Calculated properties

r2SCAN+rVV10 run on Cs2ReBr4Cl2 (C2/m) finished: magnetic moment = 0.00 μB/atom
DFT-r2SCAN run on Rb2NpO5 (P4/mmm) finished: magnetic moment = 0.00 μB/atom
DFT-r2SCAN run on Nb4FeRu5 (C2/m) finished: magnetic moment = 0.19 μB/atom
DFT-r2SCAN run on tetragonal LiMn4N4 (I4/m, tetragonal) finished: magnetic moment = 0.00 μB/atom
DFT-r2SCAN run on orthorhombic LiCe2NiS5 (Cmc2_1, orthorhombic) finished: magnetic moment = 0.00 μB/atom
r2SCAN+U run on orthorhombic CoTe2O5 (Pnma, orthorhombic) finished: magnetic moment = 0.00 μB/atom
r2SCAN+rVV10 run on triclinic C20H16N4O16Yb2 (P-1, triclinic) finished: magnetic moment = 0.00 μB/atom
DFT-r2SCAN run on tetragonal VNi6Pd (P4/mmm, tetragonal) finished: magnetic moment = 0.15 μB/atom
r2SCAN+U run on Co3Rh4O12 (Im-3) finished: magnetic moment = 0.05 μB/atom
DFT-r2SCAN run on cubic Ni2FeS4 (Fd-3m, cubic) finished: magnetic moment = 0.26 μB/atom
r2SCAN+U run on Y2MoO5 (Pnma) finished: magnetic moment = 0.25 μB/atom
DFT-r2SCAN run on ScHfTi2As2 (I4mm) finished: magnetic moment = 0.00 μB/atom
DFT-r2SCAN run on tetragonal Co2ZnSi (P4/mmm, tetragonal) finished: magnetic moment = 0.00 μB/atom
DFT-r2SCAN run on orthorhombic V4Rh3Ir (Pmc2_1, orthorhombic) finished: magnetic moment = 0.00 μB/atom
DFT-r2SCAN run on TiWCr (I4mm) finished: magnetic moment = 0.07 μB/atom
DFT-r2SCAN run on tetragonal CaCo2AsP (I4mm, tetragonal) finished: magnetic moment = 0.30 μB/atom
DFT-r2SCAN run on tetragonal Rh3Sb (I4/mmm, tetragonal) finished: magnetic moment = 0.39 μB/atom
DFT-r2SCAN run on monoclinic LaY3Mg6 (P2_1/m, monoclinic) finished: magnetic moment = 0.07 μB/atom
DFT-r2SCAN run on Fe2RhPd3 (Cmmm) finished: magnetic moment = 1.46 μB/atom
r2SCAN+U run on triclinic MnV(PO4)2(OH)2 (P-1, triclinic) finished: magnetic moment = 0.25 μB/atom
r2SCAN+U+rVV10 run on K3MnIn3Br8 (R-3m) finished: magnetic moment = 0.33 μB/atom
DFT-r2SCAN run on SrCa3Rh (Pm-3m) finished: magnetic moment = 0.17 μB/atom
DFT-r2SCAN run on tetragonal Ta4MnPt5 (P4/mmm, tetragonal) finished: magnetic moment = 0.00 μB/atom
r2SCAN+U+rVV10 run on cubic Cs2MnPdBr6 (Fm-3m, cubic) finished: magnetic moment = 0.30 μB/atom
DFT-r2SCAN run on tetragonal CeMnGe (P4/nmm, tetragonal) finished: magnetic moment = 0.00 μB/atom
DFT-r2SCAN run on monoclinic Y6Ge2C (P2_1/c, monoclinic) finished: magnetic moment = 0.39 μB/atom
r2SCAN+rVV10 run on LaY2Sb2 (P4/mbm) finished: magnetic moment = 0.00 μB/atom
DFT-r2SCAN run on rhombohedral Li3Pu3VS8 (R-3m, rhombohedral) finished: magnetic moment = 1.07 μB/atom
DFT-r2SCAN run on YTi2Al5 (I4/mmm) finished: magnetic moment = 0.00 μB/atom
DFT-r2SCAN run on cubic CuCr4VSe8 (F-43m, cubic) finished: magnetic moment = 1.00 μB/atom
r2SCAN+U run on tetragonal BaMn2(PO4)2 (I4_1/acd, tetragonal) finished: magnetic moment = 0.00 μB/atom
r2SCAN+rVV10 run on rock-salt MnTe (Fm-3m) finished: magnetic moment = 0.00 μB/atom